rev-vdW-DF2//r2SCAN+rVV10 predicts that clean GaSb(110) with adsorbed NH2 (coverage 0.63 per nm², intact) (remark: the same calculation in r2SCAN+rVV10 missed its lab check) has an adsorption energy (negative if bound) of -2.11 eV.